- AlTaC₂ (P6₃mc, no. 186): DFT (PBEsol) density 7.465 g/cc, mean distance to the closest neighbouring atom 2.023 angstrom, lattice parameter a 3.442 angstrom, c 10.06 angstrom, mean distance between the tantalum site and the 4 closest atoms 2.041 angstrom
- BaPd2P2 (P4/mmm): DFT (PBEsol) density 6.867 g/cc, mean distance to the closest neighbouring atom 2.616 angstrom, lattice parameter a 4.223 angstrom, c 5.588 angstrom, mean distance between the phosphorus site and the 6 closest atoms 2.553 angstrom [experimental value: a = 4.256, c = 5.647 Å (CeMg2Si2 type, powder)]
- SnSi2C3 (P3m1): r2SCAN+rVV10 density 4.634 g/cc, mean distance to the closest neighbouring atom 1.873 angstrom, lattice parameter a 2.879 angstrom, c 10.53 angstrom, d_avg (Sn site to first-shell neighbours) 2.322 angstrom
- GeGa₂Te₄ (I4̄m2, no. 119): DFT (PBE) density 6.140 g/cc, mean distance to the closest neighbouring atom 2.825 angstrom, lattice parameter a 5.841 angstrom, c 11.45 angstrom, mean distance between the gallium site and the 6 closest atoms 2.885 angstrom
- hcp Ta: DFT (PBEsol) density 16.59 g/cc, mean distance to the closest neighbouring atom 2.867 angstrom, lattice parameter a 2.867 angstrom, c 5.090 angstrom, shortest Ta–X distance (X any atom) 2.867 angstrom [experimental value: Ta (cubic, Im-3m): density = 16.6 g/cm³]
- Sc₄AgPb (P6̄m2, no. 187): DFT (PBEsol) density 6.267 g/cc, mean distance to the closest neighbouring atom 2.916 angstrom, lattice parameter a 4.947 angstrom, c 6.188 angstrom, mean distance between the silver site and the 11 closest atoms 3.105 angstrom
- AgGaS₂ (Amm2, no. 38): DFT (PBEsol) density 4.641 g/cc, mean distance to the closest neighbouring atom 2.342 angstrom, lattice parameter a 7.905 angstrom, unit-cell parameter b 7.801 angstrom, c 11.22 angstrom [experimental value: AgGaS2 (I-42d): density = 4.702 g/cm³ (298 K)]
- Ti₃Al₄ (C2/m, no. 12): DFT (PBEsol) density 3.756 g/cc, mean distance to the closest neighbouring atom 2.705 angstrom, lattice parameter a 9.450 angstrom, unit-cell parameter b 4.192 angstrom, c 5.615 angstrom, lattice angle β of the conventional cell 90.35 degrees